trigonal ordered GaSe0.625S0.375 (P3m1, No. 156), Si substitutional on Ga (SiGa) (site 3 of 8), 12.5% Si doping by HSE → computed highest occupied to lowest unoccupied eigenvalue gap 0.000 eV
monoclinic ordered Ge0.875Si0.125 (Pm, No. 6), neutral Ge vacancy defect (VGe) (site 1 of 14), 32 atoms/cell by HISS (remark: doubtful: the moment doesn't fit the electron count, so bands are partly filled on this k-mesh) → computed highest occupied to lowest unoccupied eigenvalue gap 0.000 eV, M_tot per cell 0.755 μ_B, highest spin moment of any atom 0.137 μ_B
triclinic La2O9W2 (P-1, No. 2), Lu substitutional on W (LuW) (6-fold site), on 1 of 4 sublattice sites by DD-r2SCANH → computed highest occupied to lowest unoccupied eigenvalue gap 3.047 eV, M_tot per cell 3 μ_B, highest spin moment of any atom 0.870 μ_B
orthorhombic Ca2Ga2O5 (Ima2, No. 46), Cu substitutional on Ga (CuGa) (6-fold site), on 1 of 8 sublattice sites by r2SCAN+SOC → computed highest occupied to lowest unoccupied eigenvalue gap 0.948 eV
monoclinic Al3Ga3N5P (Pm, No. 6), neutral N vacancy defect (VN) (site 5 of 5), 24 atoms/cell by HSE → computed highest occupied to lowest unoccupied eigenvalue gap 0.000 eV
Cd8S5SeTe2 (Pmm2), As substituting for Te, 1 in 4 by r²SCAN → computed highest occupied to lowest unoccupied eigenvalue gap 0.000 eV
monoclinic ordered Ga0.8Al0.2As0.4Sb0.6 (Cm, No. 8), neutral Ga-on-Sb antisite (GaSb) (site 2 of 3), 30 atoms/cell by BEEF-vdW → computed highest occupied to lowest unoccupied eigenvalue gap 0.000 eV
monoclinic Ge7Si3Sn2 (Cm, No. 8), Al substitutional on Si (AlSi) (next to 2 Ge and 2 Si), 16.7% Al doping by HSE → computed highest occupied to lowest unoccupied eigenvalue gap 0.000 eV
orthorhombic Bi6GeO3S5 (Cmme, No. 67), dopant pair: middle by HSE (remark: doubtful: the moment doesn't fit the electron count, so bands are partly filled on this k-mesh) → computed highest occupied to lowest unoccupied eigenvalue gap 0.000 eV, M_tot per cell 1 μ_B, highest spin moment of any atom 0.176 μ_B
B-Ta2O5 (C2/c), Zn substituting for Ta, 1 in 12 by PBE0 → computed highest occupied to lowest unoccupied eigenvalue gap 2.838 eV, M_tot per cell 3 μ_B, highest spin moment of any atom 1.387 μ_B
monoclinic O4ScV (C2/c, No. 15), In substitutional on vanadium (In_V), on 1 of 4 sublattice sites by optPBE-vdW → computed highest occupied to lowest unoccupied eigenvalue gap 0.202 eV
triclinic CaCuO8W2 (P-1, No. 2), neutral O vacancy defect (VO) (site 3 of 4), 36 atoms/cell by HSEsol → computed highest occupied to lowest unoccupied eigenvalue gap 1.492 eV, M_tot per cell 1 μ_B, highest spin moment of any atom 0.749 μ_B
triclinic Cl2Ni6O19V6 (P1, No. 1), dopants close together by GGA-PBEsol → computed highest occupied to lowest unoccupied eigenvalue gap 0.000 eV
monoclinic HgC4N2H4Br2 (C2/m, No. 12), neutral Br vacancy defect (VBr), 26 atoms/cell by GW (G₀W₀@r2SCAN) → computed highest occupied to lowest unoccupied eigenvalue gap 1.885 eV
tetragonal BaNb2O6Ti2 (P4/mmm, No. 123), neutral Ti vacancy defect (VTi), 33 atoms/cell by HSE → computed highest occupied to lowest unoccupied eigenvalue gap 0.000 eV
monoclinic As4HfNi2Pd2TiZr (Pm, No. 6), neutral Hf vacancy defect (VHf), 44 atoms/cell by AM05 → computed highest occupied to lowest unoccupied eigenvalue gap 0.000 eV
tetragonal ordered Cd0.5Zn0.5S0.5Se0.5 (P-4m2, No. 115), Cu substitutional on Zn (CuZn) (next to 4 S), on 1 of 8 sublattice sites by HSE12s → computed highest occupied to lowest unoccupied eigenvalue gap 1.298 eV, M_tot per cell 1 μ_B, highest spin moment of any atom 0.679 μ_B
trigonal SSb3Te2 (P-3m1, No. 164), neutral B interstitial defect (B_i), 48 atoms/cell by r2SCAN+D3(BJ) (remark: doubtful: the moment doesn't fit the electron count, so bands are partly filled on this k-mesh) → computed highest occupied to lowest unoccupied eigenvalue gap 0.000 eV
monoclinic Ga6InP3Sb4 (Cm, No. 8), neutral Sb-on-Ga antisite (SbGa) (site 1 of 6), 42 atoms/cell by HSE → computed highest occupied to lowest unoccupied eigenvalue gap 0.036 eV
cubic Ca6O8Sn (Fm-3m, No. 225), Fe substitutional on Sn (FeSn), on 1 of 4 sublattice sites by HSE → computed highest occupied to lowest unoccupied eigenvalue gap 2.815 eV, M_tot per cell 2 μ_B, highest spin moment of any atom 2.174 μ_B
rhombohedral ordered In0.75Ga0.125Al0.125P (R3m, No. 160), neutral In vacancy defect (VIn) (site 5 of 6), 48 atoms/cell by r2SCAN+D3(BJ)-ATM → computed highest occupied to lowest unoccupied eigenvalue gap 0.000 eV
triclinic IrLi3O4 (P-1, No. 2) by N12-SX → computed highest occupied to lowest unoccupied eigenvalue gap 1.990 eV, highest spin moment of any atom 1.208 μ_B
RbK2Mn2F7 (I4/mmm), Ga substituting for Mn, 1 in 4 by HSE (remark: not the ground state) → computed highest occupied to lowest unoccupied eigenvalue gap 1.326 eV, M_tot per cell 14 μ_B, highest spin moment of any atom 4.646 μ_B
monoclinic ordered In0.375Ga0.625P0.25As0.75 (Cm, No. 8), Se substitutional on As (SeAs) (site 2 of 6), on 1 of 18 sublattice sites by r2SCAN+D3(BJ)-ATM → computed highest occupied to lowest unoccupied eigenvalue gap 0.000 eV
zinc-blende GaSb (F-43m) by GGA-PBEsol → computed highest occupied to lowest unoccupied eigenvalue gap 0.000 eV
2H-Se2W (P63/mmc, No. 194), Ir substitutional on W (IrW), on 1 of 8 sublattice sites by r2SCAN-L → computed highest occupied to lowest unoccupied eigenvalue gap 0.000 eV
tetragonal GeSi2Sn3 (I-4m2, No. 119) by GGA-PBEsol → computed highest occupied to lowest unoccupied eigenvalue gap 0.118 eV, computed largest energy gap near the Fermi level 0.310 eV
InGaAs2 (I-42m) by LDA → computed highest occupied to lowest unoccupied eigenvalue gap 0.000 eV
Ga7AlSb8 (Pmm2), neutral Ga vacancy (site 2 of 5), 32-atom cell by GGA-PBEsol → computed highest occupied to lowest unoccupied eigenvalue gap 0.000 eV
monoclinic GaIn5P4Sb2 (Pm, No. 6), Pb substitutional on In (PbIn) (site 1 of 5), on 1 of 10 sublattice sites by LAK → computed highest occupied to lowest unoccupied eigenvalue gap 0.000 eV
orthorhombic ordered GaP0.75As0.125Sb0.125 (Amm2, No. 38), neutral P vacancy defect (VP) (site 3 of 3), 32 atoms/cell by LDA → computed highest occupied to lowest unoccupied eigenvalue gap 0.000 eV
trigonal AsLuPd (P31m, No. 157) by r²SCAN → computed highest occupied to lowest unoccupied eigenvalue gap 0.000 eV